First-principles data

Zn$_{4}$Ni$_{12}$B (Im-3m) | r²SCAN | maximum local moment m$_{max}$: 0.51 μB | magnetic polarization J: 0.25 T | absolute value of the spin polarization at E$_{F}$: 73 % | ferromagnetic stabilization energy relative to the lowest competing magnetic order: 39 meV per magnetic atom
Ti3Co4Cu (R-3m) | r²SCAN | maximum local moment m$_{max}$: 1.19 μB | magnetic polarization J: 0.00 T | absolute value of the spin polarization at E$_{F}$: 0.00 % | ferromagnetic stabilization energy relative to the lowest competing magnetic order: -27 meV per magnetic atom
Ga2CuDy2O7 (Pnnm) | r²SCAN (remark: 4f moments left out) | maximum local moment m$_{max}$: 0.65 μB | magnetic polarization J: 0.00 T | ferromagnetic stabilization energy relative to the lowest competing magnetic order: -9 meV per magnetic atom
Ce2AsO2 (P-3m1) | r²SCAN (remark: the magnetic order is undecided) | maximum local moment m$_{max}$: 0.54 μB | magnetic polarization J: 0.00 T | absolute value of the spin polarization at E$_{F}$: 0.00 % | ferromagnetic stabilization energy relative to the lowest competing magnetic order: -2 meV per magnetic atom
AcMgFe7Sc15S32 (R3m) | r²SCAN | maximum local moment m$_{max}$: 3.36 μB | magnetic polarization J: 0.04 T | ferromagnetic stabilization energy relative to the lowest competing magnetic order: -19 meV per magnetic atom
Na7EuBe8SiO4(AsO4)7 (I-4) | r²SCAN (remark: the magnetic order is undecided) | maximum local moment m$_{max}$: 6.73 μB | magnetic polarization J: 0.12 T | ferromagnetic stabilization energy relative to the lowest competing magnetic order: 0.0 meV per magnetic atom
Ta$_{7}$HfCu$_{8}$O$_{24}$ (P2) | r²SCAN (remark: the magnetic order is undecided) | maximum local moment m$_{max}$: 0.14 μB | magnetic polarization J: 0.02 T | absolute value of the spin polarization at E$_{F}$: 100 %
BiCo$_{4}$Sc (F-43m) | r²SCAN | maximum local moment m$_{max}$: 1.76 μB | magnetic polarization J: 0.81 T | absolute value of the spin polarization at E$_{F}$: 99 % | ferromagnetic stabilization energy relative to the lowest competing magnetic order: 44 meV per magnetic atom
GdCuO3 (R-3c) | r2SCAN+U+rVV10 | maximum local moment m$_{max}$: 6.86 μB | magnetic polarization J: 0.00 T | ferromagnetic stabilization energy relative to the lowest competing magnetic order: -114 meV per magnetic atom
CuGdGe$_{24}$Si$_{32}$P$_{5}$H (P1) | r²SCAN (remark: the magnetic order is undecided) | maximum local moment m$_{max}$: 6.82 μB | magnetic polarization J: 0.06 T | ferromagnetic stabilization energy relative to the lowest competing magnetic order: 0.0 meV per magnetic atom
Y$_{4}$CaN$_{4}$ (P2/m) | r²SCAN (remark: the magnetic order is undecided) | maximum local moment m$_{max}$: 0.04 μB | magnetic polarization J: 0.03 T | absolute value of the spin polarization at E$_{F}$: 38 %
VCoSi (Pnma) | r²SCAN | maximum local moment m$_{max}$: 1.05 μB | magnetic polarization J: 0.00 T | ferromagnetic stabilization energy relative to the lowest competing magnetic order: -29 meV per magnetic atom
Rh$_{6}$NiMg$_{4}$As$_{6}$ (Im-3m) | r²SCAN | maximum local moment m$_{max}$: 0.53 μB | magnetic polarization J: 0.00 T | absolute value of the spin polarization at E$_{F}$: 0.00 % | ferromagnetic stabilization energy relative to the lowest competing magnetic order: -8 meV per magnetic atom
NaNdCoSi (P4/nmm) | r2SCAN+rVV10 (remark: 4f moments left out) | maximum local moment m$_{max}$: 0.68 μB | magnetic polarization J: 0.00 T | absolute value of the spin polarization at E$_{F}$: 0.00 % | ferromagnetic stabilization energy relative to the lowest competing magnetic order: -17 meV per magnetic atom
Co5NiPt2 (P2/m) | r²SCAN (remark: the magnetic order is undecided) | maximum local moment m$_{max}$: 2.08 μB | magnetic polarization J: 1.33 T | absolute value of the spin polarization at E$_{F}$: 59 %
Zn$_{2}$CuNi$_{12}$V (P4/mmm) | r²SCAN | maximum local moment m$_{max}$: 0.60 μB | magnetic polarization J: 0.29 T | absolute value of the spin polarization at E$_{F}$: 69 %
Cu$_{2}$YO$_{4}$ (C2/c) | HSE06 | maximum local moment m$_{max}$: 0.71 μB | magnetic polarization J: 0.00 T | ferromagnetic stabilization energy relative to the lowest competing magnetic order: -2 meV per magnetic atom
V$_{9}$Ti$_{2}$Se$_{16}$ (P-1) | PBEsol | maximum local moment m$_{max}$: 1.50 μB | magnetic polarization J: 0.00 T | absolute value of the spin polarization at E$_{F}$: 0.00 % | ferromagnetic stabilization energy relative to the lowest competing magnetic order: -29 meV per magnetic atom
CoCu$_{2}$SiO$_{4}$ (Pmn2$_{1}$) | r2SCAN+U | maximum local moment m$_{max}$: 2.50 μB | magnetic polarization J: 0.00 T | ferromagnetic stabilization energy relative to the lowest competing magnetic order: -2 meV per magnetic atom
Ir$_{2}$Ba$_{3}$O$_{9}$ (P-3m1) | HSE06 | maximum local moment m$_{max}$: 1.07 μB | magnetic polarization J: 0.00 T | ferromagnetic stabilization energy relative to the lowest competing magnetic order: -80 meV per magnetic atom
FeAgO$_{3}$ (Cmcm) | r2SCAN+U | maximum local moment m$_{max}$: 3.73 μB | magnetic polarization J: 0.00 T | ferromagnetic stabilization energy relative to the lowest competing magnetic order: -215.3 meV per magnetic atom
Ti$_{3}$Mn$_{2}$O$_{8}$ (P4$_{3}$32) | HSE06 | maximum local moment m$_{max}$: 4.06 μB | magnetic polarization J: 0.00 T | ferromagnetic stabilization energy relative to the lowest competing magnetic order: -10 meV per magnetic atom
MoRhO$_{4}$ (Cmmm) | r2SCAN+U | maximum local moment m$_{max}$: 0.79 μB | magnetic polarization J: 0.01 T | absolute value of the spin polarization at E$_{F}$: 25 % | ferromagnetic stabilization energy relative to the lowest competing magnetic order: -4 meV per magnetic atom
Ca2GdO3 (P-3m1) | r²SCAN | maximum local moment m$_{max}$: 6.96 μB | magnetic polarization J: 0.00 T | absolute value of the spin polarization at E$_{F}$: 0.00 % | ferromagnetic stabilization energy relative to the lowest competing magnetic order: -34 meV per magnetic atom